DFT results

GGA-PBEsol predicts that a neutral manganese self-interstitial (Mn<sub>i</sub>) in rhombohedral HgMnO<sub>3</sub> (space group R-3) (30-atom cell) (remark: doubtful: the moment doesn't fit the electron count, so bands are partly filled on this k-mesh) has a total spin moment per cell of 4.681 Bohr magnetons and a maximum local spin moment of 3.962 Bohr magnetons.
GGA-PBEsol gives RbGeVCl6 (space group P312) an enthalpy of formation of -1.33 eV atom⁻¹.